First-principles data

Formula  Symmetry  Method  Energy of mixing from Ac2S2Te and Ac2Se2Te in the P-3m1 structure [meV/atom]
trigonal Ac2SeSTe  P3m1  r2SCAN meta-GGA  13.25